Task: estimate the PBEsol result for InAlB2P4 (space group Pmm2, orthorhombic).
Answer: formation energy per atom -0.10 eV atom⁻¹